Simulation summary

Compound  Space group  Case  Functional  Remark  Result
Ti2AlC  #194  vacancy-mediated Sn diffusion, replacing aluminum, with an aluminum-site vacancy as its partner  RPBE on r²SCAN geometries  the same calculation in r2SCAN missed its lab check  activation energy of diffusion at a fixed vacancy concentration 0.68 eV
LaF3(0001)  -  ligand transfer F* + Al(CH3)3 → CH3* + AlF(CH3)2, which hands CH3 to a top La atom (originally bonded to 9 F; already with 1 CH3 in place of as many F), 1.33 nm^2 surface supercell  transition-state theory on ωB97M-V//r²SCAN+rVV10  r2SCAN+rVV10 missed its lab check on barriers; a higher saddle may lie on the way; a lower path may exist; the products lie above the transition state  log10 r (r in s⁻¹ per free site) from the gas phase at 1 Torr, 250 °C -3.5; log10 r (r in s⁻¹ per free site) from the gas phase at 1 Torr, 350 °C -3.1; log10 of the rate coefficient in s⁻¹ for crossing the activation barrier from the adsorbed state, 150 °C -7.1; log10 of the rate coefficient in s⁻¹ for crossing the activation barrier from the adsorbed state, 250 °C -3.3; log10 of the rate coefficient in s⁻¹ for crossing the activation barrier from the adsorbed state, 350 °C -0.7